Calculations on fluorinated anatase TiO2(001), with 4.7 terminal F per nm², after adsorbing 3.1 HF per nm² (1.28 nm² cell) with r²SCAN+rVV10 (remark: a rebuilt layer, which a real surface needn't reach) yield a mean Bader charge before modification of surface Ti bonded to 1 F of the added atoms of 2.34 e, a post-modification mean Bader charge of surface Ti bound to 1 added F of 2.40 e, an initial mean bond distance to back-bonded O neighbours, intact bonds, for surface Ti that takes up 1 added F of 1.920 Å and an average length of the unbroken Ti–O back bonds after surface modification, for surface Ti atoms with 1 added F attached of 1.934 Å.